{"compound": "SrBi2Ta2O9", "space_group": "I4/mmm, tetragonal", "method": "r2SCAN", "hole effective mass in the ab plane [m₀]": 3.0, "mh* (∥ c) [m₀]": 9.3}
{"compound": "NaCuPO4", "space_group": "P21/c, monoclinic", "method": "r2SCAN", "hole mass 14° off the ab-plane normal [m₀]": 2.6, "mh* along b [m₀]": 4.0, "mh at 14° to [100] [m₀]": 5.0}